DFT results

a mean-field microkinetic model on RPBE//rev-vdW-DF2 (worse than guessing on published processes) run on thermal ALD of Mo on Mo(110) from Mo(PhEt)2, then N2H4, doses: 10 Pa for 2 s then 100 Pa for 10 s, with 5 s purges, PhEt: ethylbenzene (remark: this model missed its lab check; the model has no sink for the precursor's carbon, so any that stays limits growth; saturation is unsure, as dense layers rebuild the surface; no growth of Mo; that may be false, as this functional puts deposition too far uphill) finished: net Mo growth per cycle (200 °C) = 0.00 atoms/nm², net Mo growth per cycle (300 °C) = 0.00 atoms/nm², net Mo growth per cycle (400 °C) = 0.00 atoms/nm²